First-principles data

PtHfS2Se2 (P-3m1, no. 164), neutral Pt-on-S antisite defect, periodic cell with 24 atoms; LDA; calculated widest DOS gap near the Fermi level EF 0.951 eV; calculated gap between the highest occupied and lowest unoccupied levels 0.951 eV
InCu2Ba (R-3m, no. 166), Cd at the In position, 1 in every 8 substituted; r²SCAN; ΔE_sub 0.50 eV
PtBa2Si (Amm2, no. 38); r2SCAN+SOC (remark: doubtful: it includes the strain energy of another functional's geometry); ΔHf -0.74 eV/atom
ZnPd14As (Amm2, no. 38), Ag at the Pd position (site 1 of 7), 1 in every 28 substituted; r2SCAN+SOC (remark: doubtful: it includes the strain energy of another functional's geometry); ΔE_sub -0.21 eV
Ga7P6As (R3m, no. 160), neutral Cu interstitial, 42 atoms per supercell, pure elements as reference; BEEF-vdW (remark: doubtful: it includes the strain energy of another functional's geometry); energy of formation 2.40 eV
NiW2B2 (Immm, no. 71); GGA-PBEsol; V/N 10.2 Å3/atom
B19 WIr (Pmma), (110) surface, 3.5 Å film; r²SCAN; γ_surf 3.32 J/m^2
RuNb2Ta2 (I4/mmm, no. 139), (101) facet, film 9.4 angstroms in thickness; r²SCAN; γ_surf 2.92 J/m^2
Pd2SrSb (Pnma, no. 62), (010) facet, film 10.6 angstroms in thickness; r²SCAN; workfunction 3.61 eV
InBi (indium monobismuthide) (P4/nmm, no. 129), Te at the In position, 1 in every 16 substituted; BLYP; density of states within about 0.4 eV of the Fermi energy 0.359 states/eV per atom
Sn2TiS2Se4 (Cm, no. 8), I at the Se position (site 1 of 4), 1 in every 12 substituted; vdW-DF-cx (remark: doubtful: it includes the strain energy of another functional's geometry); ΔE_sub -0.73 eV
Sc3NiAl3Si2 (P-62m), (10-10) surface, 22.7 Å film; r²SCAN; density of states within about 0.2 eV of the Fermi energy 0.388 states/eV per atom